First-principles data

- clean (0001) facet of α-phase Al₂O₃, ordered monolayer of the sulfonic acid C4H10O3S (R-SO3H → RSO3* + H*, R = butyl, H* on a surface anion), 5.11 molecules/nm², 1 per cell: rev-vdW-DF2 (remark: this kind of calculation missed its lab check; such tilts were far too large) tail tilt angle θ from the surface normal 37 °
- the aqueous cleavage of the Si-O bond of Si(OH)3-OSi(OH)3 (a cluster model of SiO2) by OH⁻, no further explicit waters, etchant at 1 mol/L, associative path: ωB97M-V/SMD//B3LYP-D4 (remark: this method missed its lab check; with so few waters the separated reactants lie too high, so the etchant seems too reactive) free energy of the pre-reaction complex with respect to the isolated reactants at 25 °C -65.7 kJ/mol, ΔG at 25 °C from the separated reactants to the first transition state (Si–O bond formation with hydrogen transfer) -27.2 kJ/mol, free energy ΔG of the reaction intermediate referenced to infinitely separated reactants (adduct, 25 °C) -52.9 kJ/mol, Gibbs free energy of TS2 (Si–O bond cleavage) relative to the separated reactants at 25 °C -31.4 kJ/mol, relative free energy of the product complex (PC) at 25 °C, with the sum of the isolated reactants set to zero -53.6 kJ/mol